Calculations on a complex of the C self-interstitial and a Ti-on-Si substitution in 4H-CSi (4H polytype, charge -1, spin 1/2, on the quasi-cubic site of Si, about Cs symmetry, nucleus: Si with 4 C at 1.80 to 1.90 Å, 2.62 Å from the atom with the most spin, mean of 2 alike) with PBEsol on HSE06 geometries (remark: the isotropic part lacks core polarization) yield an isotropic ²⁹Si hyperfine coupling a of -130 MHz and an axial ²⁹Si hyperfine coupling b (A∥ = a + 2b) of -8.54 MHz.
With PBEsol on HSE06 geometries, we obtain for a complex of a Mg-on-Si substitution and a C-on-Si substitution in β-N<sub>4</sub>Si<sub>3</sub> (charge -1, spin 1/2, about C1 symmetry, nucleus: Si with 4 N at 1.68 to 1.75 Å, 3.24 Å from the atom with the most spin) (remark: the isotropic part lacks core polarization) an isotropic ²⁹Si hyperfine coupling a of 10.4 MHz and an axial ²⁹Si hyperfine coupling b (A∥ = a + 2b) of -0.81 MHz.
With PBEsol on HSE06 geometries, we obtain for Zr on Si's site next to interstitial K in α-quartz SiO2 (space group P3221) (charge 0, spin 1/2, about C1 symmetry, nucleus: Si with 4 O at 1.58 to 1.63 Å, 3.23 Å from the atom with the most spin) (remark: this charge is never the stable one; the isotropic part lacks core polarization) an isotropic ²⁹Si hyperfine coupling a of -9.73 MHz and an axial ²⁹Si hyperfine coupling b (A∥ = a + 2b) of -0.53 MHz.
With PBEsol on HSE06 geometries, we obtain for Ga on Si's site next to Te on Si's site in diamond cubic Si (space group Fd-3m) (charge 0, spin 1/2, about C3v symmetry, nucleus: Si with 4 Si at 2.35 to 2.36 Å, 5.77 Å from the atom with the most spin, mean of 3 alike) (remark: the cell is far too small for this state; sensitive to the k-mesh; the isotropic part lacks core polarization) an isotropic ²⁹Si hyperfine coupling a of -23.1 MHz and an axial ²⁹Si hyperfine coupling b (A∥ = a + 2b) of -0.17 MHz.
Calculations on a vanadium interstitial in zinc-blende Si<sub>0.5</sub>Ge<sub>0.5</sub> (an ordered alloy, charge 0, spin 1/2, about C3v symmetry, nucleus: Si with 4 Ge at 2.39 to 2.40 Å, 4.6 Å from the atom with the most spin, mean of 6 alike) with r2SCAN on HSE06 geometries (remark: the ground state is unsure; the isotropic part lacks core polarization) yield an isotropic ²⁹Si hyperfine coupling a of 10.8 MHz and an axial ²⁹Si hyperfine coupling b (A∥ = a + 2b) of 0.27 MHz.
With PBEsol on HSE06 geometries, we obtain for a Bi-on-Si substitution in sinoite (N<sub>2</sub>OSi<sub>2</sub>) (charge -2, spin 1/2, about C1 symmetry, nucleus: Si with 1 O at 1.63 Å and 3 N at 1.64 to 1.79 Å, 2.95 Å from the atom with the most spin) (remark: this charge is never the stable one; the isotropic part lacks core polarization) an isotropic ²⁹Si hyperfine coupling a of 3.49 MHz and an axial ²⁹Si hyperfine coupling b (A∥ = a + 2b) of 0.25 MHz.
With r2SCAN on HSE06 geometries, we obtain for a Co-on-Hf substitution in HfO<sub>4</sub>Si (space group I4<sub>1</sub>/amd) (charge 0, spin 5/2, about Cs symmetry, nucleus: Si with 4 O at 1.58 to 1.66 Å, 3.3 Å from the atom with the most spin) (remark: the isotropic part lacks core polarization) an isotropic ²⁹Si hyperfine coupling a of 5.54 MHz and an axial ²⁹Si hyperfine coupling b (A∥ = a + 2b) of -0.28 MHz.